Computed values

[PBEsol] La2Pt2GaAs (Imm2): electronic density of states near the Fermi level (within about 0.2 eV) = 0.485 states/eV per atom
[PBE] Pt₂GeSi (#51), (001)-plane biaxial strain: +1.5%: a-axis lattice constant = 5.047 Å, lattice parameter b = 5.053 Å, lattice parameter c = 5.000 Å, calculated density = 12.78 g/cm^3, avg. NN distance rNN = 2.481 Å, shortest bond length from Ge to its first coordination sphere = 2.478 Å
[PBEsol] NaLiTa2O6 (R3): calculated Eg^dir = 3.287 eV
[PET-OMAD-S (machine-learned potential)] Sn₂Ge₅Si (#6), uniaxial [100] strain of +1.5%: average volume per atom = 25 Å^3/atom
[r²SCAN] La₂FeSiO₆ (#2) (remark: not the ground state; doubtful: it includes the strain energy of another functional's geometry): E_form = -3.1 eV atom⁻¹
[PBE] GeSnSe₄, 2D sheet: ionization potential = 5.8 eV
[HSE06@PBE] CdPSe₃, 2D sheet, isotropic in-plane strain of +4%: ionization potential = 6.3 eV
[MS2] HfS2, sheet, +1.5% biaxial strain in its plane: electron affinity χ = 5.0 eV
[PBEsol] B2NSb (R3m) (remark: without LO-TO splitting): top zone-centre optical mode = 974 cm⁻¹
[PBE] GaAlNAs (#156): electronic density of states near the Fermi level (within about 0.2 eV) = 0.107 states/eV per atom
[MACE-MPA-0 (machine-learned potential)] MnCoPtNi (Imma), -2% biaxial strain in the (001) plane: energy relative to the unstrained structure = 14.31 meV atom⁻¹, average in-plane stress (σxx + σyy)/2 (tensile > 0) = -9.113 GPa
[PBE] BaNi2GeSn (I4mm): electronic density of states near the Fermi level (within about 0.2 eV) = 0.671 states/eV per atom
[LDA (VWN)] MgCuO₂ (#166): net magnetization = 0.0 μB per atom
[RPBE] Co₃S₄ (#227): softest optical mode frequency at q = 0 (negative if unstable) = 121.0 cm⁻¹
[HSE06@PBE] HfZrO₄ (#14), +1.12% shear deformation between [001] and [010]: calculated band gap Eg = 5.8 eV
[PBE] TaMnSb (#62): a-axis lattice constant = 6.473 Å, lattice parameter b = 4.220 Å, lattice parameter c = 7.543 Å